DFT results

According to r2SCAN+rVV10, a full inhibitor layer of (dimethylamino)trimethylsilane (bound by SiMe3(NMe2) + H* → SiC3H9* + C2H7N) on amorphous InGaZnO4 with 6.9 OH per nm² (1.16 nm² cell, 3.4 molecules per nm²) (remark: one patch of a glass that a learned potential made; the slab has a lower form) has a highest occupied Kohn-Sham eigenvalue of the slab, measured from the vacuum level of -5.84 eV and a conduction band minimum of the slab relative to vacuum of -3.94 eV.
At the r2SCAN+rVV10 level, one H2 molecule in a-SiO$_2$ with OH:Si = 1:6 (Si$_{36}$O$_{75}$H$_6$ cell) (at one cell's bottleneck, in a ring of 10 Si and 10 O atoms, centred 1.65 Å from the nearest atom of the undisturbed glass, closest contact H to H 2.01 Å, at the transition state) (remark: the glass is a bond-switching model) shows an overall charge on the molecule by Bader partitioning of 0.01 e, a bond distance within the molecule of 0.740 Å, a greatest distance moved by any atom of the glass of 0.83 Å and a strain energy of the glass network of 0.20 eV.
According to detailed balance with unit sticking on RPBE//rev-vdW-DF2, HF adsorbed on Mo(110) (remark: the same calculation in rev-vdW-DF2 missed its lab check on binding energies) has a log10(k$_{des}$/s⁻¹) at 200 °C of 13.7, a log10(k$_{des}$/s⁻¹) at 300 °C of 13.7 and a log10(k$_{des}$/s⁻¹) at 400 °C of 13.7.
According to r2SCAN+rVV10, the etch step (*O)SiF3 + HCl(g) → *OH + SiClF3(g) (HCl breaking the last Si-O back bond; once the site has reacted with 2 HF) on amorphous SiO$_2$ with an OH coverage of 4.1 nm⁻² (initial first coordination shell of one Si: F at 1.57, 1.57, 1.57 Å and O at 1.59 Å, in-plane cell area 1.45 nm²) (remark: one patch of a glass that a learned potential made; one site of one small amorphous model; the surface is metastable, as it has a lower form) has a d(O–H) of the new bond in the product of 0.96 Å.
At the PBEsol level, a single Ru atom adsorbed on a pseudomorphic Nb bilayer on W(110) (remark: the same calculation in r2SCAN+rVV10 missed its lab check on metal adatoms; the added element's arrangement is assumed) shows an E$_b$ of the adatom relative to the free atom (negative = bound) of -6.811 eV.
At the transition-state theory on rev-vdW-DF2//r2SCAN+rVV10 level, the reaction Hf(NMe2)4 → HfC8H24N4(H)* (in which the surface's O-H bond parts, with what it took from the surface in brackets; Hf(NMe2)4 = tetrakis(dimethylamido)hafnium) at a full inhibitor layer of ethanol (bound by EtOH + OH* → C2H5O* + H2O; 5.9 per nm²) on amorphous HfO$_2$ with 6.7 OH/nm² (surface cell area 1.19 nm², p = 10 Pa) (remark: not checked against measurements; one patch of a glass that a learned potential made; with estimated vibrations) shows a log10 of the first-order rate constant for reaction of the adsorbed species, in s⁻¹, at 250 °C of -13.5.
At the transition-state theory on r2SCAN+rVV10 level, the reaction Si (second layer) + Ge (top layer) → Si (top layer) + Ge (second layer) (direct exchange between the top two layers; the two bonded atoms swap places directly, with no adatom or vacancy to help) on Cl-covered Ge(001)-2×1 (2.56 nm² cell) (remark: not checked against measurements) shows a log₁₀ of the first-order rate constant for barrier crossing at 300 °C, in s⁻¹ of -8.7, a log₁₀ of the first-order rate constant for barrier crossing at 400 °C, in s⁻¹ of -5.4 and a log₁₀ of the first-order rate constant for barrier crossing at 500 °C, in s⁻¹ of -3.0.
At the PBEsol level, AlN (wurtzite), Y content 16.7% of cation sites ((0001) film, -1% biaxial strain, one Al$_{40}$Y$_8$N$_{48}$ SQS, lowest-barrier unconstrained switching path found, 48 f.u.) (remark: not checked against measurements) shows a polarization switching barrier of 61.8 meV per formula unit.
According to r2SCAN on r2SCAN+rVV10 geometries, the reaction P=O + H2O → P(OH)-OH of one molecule with one P=O bond in BPSG oxide with atomic ratios B/Si = 3/14 and P/Si = 2/14 (simulation cell Si$_{28}$B$_6$P$_4$O$_{75}$) (at one 1.46 Å bond picked for a low product, with the attacked P bonded to 4 O, and the double bond's O to 1 P) (remark: barely checked against measurements; the glass is a bond-switching model; other bonds change too; probably about 0.2 eV too low, to judge by coupled cluster on molecules; includes the molecule's move from another atom, where it may react more easily) has a barrier height from the molecule's lowest-energy configuration adjacent to the bond of 2.45 eV.
At the rev-vdW-DF2//r2SCAN+rVV10 level, N$_2$O adsorbed at the hydroxylated (111) facet of bixbyite-structured In$_2$O$_3$ bearing 3.4 bridging OH groups per nm² (molecularly adsorbed at 0.56 per nm²) (remark: not checked against measurements) shows an E$_{ads}$ (negative for stable adsorption) of -0.29 eV.
According to r2SCAN+rVV10, the band of the symmetric N-H stretch of weakly hydrogen-bonded NH2 bonded to Si (2 modes per cell) at the reacting site after the step N-H* + Si(nPr)Cl3 → N-Si(nPr)Cl2* + HCl on β-Si$_3$N$_4$(0001) surface terminated with 6.0 NH$_2$ and 6.0 NH per nm² (slab model with a cell area of 1.5 nm²) (remark: such values missed their lab check in r2SCAN+rVV10; the product may have lower forms) has a harmonic vibrational frequency (intensity-weighted average) of 3503 cm^-1 and a ν̃_harm with H replaced by ²H of 2532 cm^-1.
According to r2SCAN+rVV10, one Fe atom on a free-standing trigonal-prismatic (1H) WSe$_2$ monolayer missing two adjacent Se atoms from its upper face (as-landed position, atom supplied from below) (remark: this method missed its lab check) has a z coordinate relative to the sheet's mid-plane of -2.63 Å.
According to non-spin-polarized r2SCAN+rVV10//rev-vdW-DF2 in VASP, the reaction Ru(acac)* + H* → Ru* + Hacac* on Ru(0001) (Hacac: acetylacetone (enol), acac: acetylacetonate) (remark: the same calculation in rev-vdW-DF2 missed its lab check; these minima needn't be the lowest) has a forward E$_b$ with the local minimum just ahead of the TS on the path as initial state of 1.470 eV and a reverse reaction barrier, E$_b$,rev, from the minimum reached by downhill relaxation from the TS to the product side of 0.253 eV.
At the r2SCAN+rVV10 level, AlN (wurtzite), Lu content 8.33% of cation sites ((0001) monodomain film, in-plane biaxial strain +3%, a single quasi-random Al$_{44}$Lu$_4$N$_{48}$ configuration) (remark: not checked against measurements) shows an elastic modulus C11 of 322 GPa, an elastic modulus C12 of 106 GPa, an elastic modulus C13 of 111 GPa, an elastic modulus C33 of 254 GPa and an elastic modulus C44 of 125 GPa.
According to r2SCAN with semicore states, a Ga atom (bonded to 5 O at 1.85 to 2.04 Å) (the higher in coupling of 2 such) in amorphous In-Ga-Zn oxide (In:Ga:Zn = 1:2:1) (defect-free, quenched sample 2) (remark: such values missed their lab check; a learned potential made the glass) has a C_Q (e²qQ/h) of ⁷¹Ga of 14.0 MHz.
At the rev-vdW-DF2 level, dissociation of adsorbed Al(CH$_3$O)Cl into Al(CH$_3$O)* and Cl* on Al-terminated Al$_3$Ta(110) (remark: this method puts whole depositions too far uphill) shows a reaction energy at infinite separation of the adsorbed species of 0.76 eV.
At the HSE06 on r2SCAN geometries level, an In atom dissolved interstitially in amorphous Si$_4$O$_5$N$_2$ (mean over the most stable site of each cell) (remark: not checked against measurements; a learned potential made the glass) shows a transition level ε(3+/2+) measured from the VBM of 0.05 eV and a transition level ε(2+/+) measured from the VBM of 0.60 eV.
According to r2SCAN+rVV10, an Re atom adsorbed on free-standing graphene containing a divacancy with 4 N-for-C substitutions around its edge (at the saddle point for penetration through the sheet) has a magnitude of z relative to the sheet midplane of 0.00 Å, a Bader charge of Re of 1.60 e, a Hirshfeld moment on Re of 2.62 μ_B, a net spin magnetization of 3 μ_B, a distance of closest approach between Re and N atoms of 1.96 Å and a ΔE$_{def}$(sheet) of 1.05 eV.
According to HSE06 at r2SCAN's lattice, C on O's site next to Si on Zr's site in monoclinic ZrO2 in P21/c (charge +2, at a 3-fold site of O, C1 symmetry, local vibrational mode: the highest of 2) (remark: its lab check passed, but had no case like this) has a mode frequency (harmonic) of 1056 cm^-1.
According to ωB97M-V/C-PCM//B3LYP-D4, aqueous-phase In–O bond scission by HF + H$_3$O⁺ in the In$_2$O$_3$ model cluster In(OH)F(H$_2$O)-OIn(OH)$_2$(H$_2$O) (via initial addition of the incoming ligand to the metal, 1 M etchant as a preformed complex, 3 added explicit waters) (remark: this method missed its lab check; the change with temperature is unreliable; the metal has fewer neighbors than in many solids, so may react far more easily than its film; the metal may hold too few waters; ωB97M-V's barriers on metals are below measured ones; forms with a further bridge, which can be much lower, were left out) has a common logarithm of the transition-state theory (TST) rate per bond per second with 1 molar pre-associated etchant at 80 °C of 6.3.
At the ωB97X-D3(BJ) level, gaseous RuI2⁺ (sextet, cation of: ruthenium diiodide) (remark: a ground state's spin is unsure) shows a distance between the central Ru atom and a coordinating I atom of 2.463 Å and an I-Ru-I bond angle of 124 deg.
At the ωB97M-V/C-PCM//B3LYP-D4 level, the step [In(OH)$_3$(NH$_2$)]⁻ + H$_2$O$_2$ → [In(OH)$_3$(OOH)]⁻ + NH$_3$ in aqueous medium (undissociated species, c = 1 mol/L, pure H2O as implicit solvent only) (remark: checked against only a few measurements) shows a reaction free energy at 25 °C of -44.7 kJ/mol.
According to r2SCAN, Al$_{\mathrm{i}}$ in Al$_3$Zr$_4$ in P6/mmm, no. 191 (remark: not checked against measurements) has an effective energy of formation of the defect at 300 °C, stoichiometric crystal of 4.30 eV.
At the r2SCAN level, a vacancy of O next to a vacancy of O in cubic Y2O3 in Ia-3 (in its lowest form at each charge) (remark: the supercell may bias an open shell's anisotropy; not checked against measurements) shows a min. slope of formation energy vs. (001) biaxial tensile strain across orientational variants of the defect, q = -1, E$_F$ = VBM of -61 meV/%, a biaxial strain coefficient of the defect formation energy ((001) plane, tensile positive), highest value over all orientations, charge state -1, Fermi energy at the valence-band edge of -28 meV/%, a dE_f/dε for uniaxial stress ∥ [110] (ε > 0 in tension, q = -1, E$_F$ = E$_{VBM}$, min. over orientations) of -24 meV/% and an upper limit over orientations of the formation energy vs. tensile strain slope, uniaxial stress along [110], charge -1, Fermi energy at the valence band edge of -1 meV/%.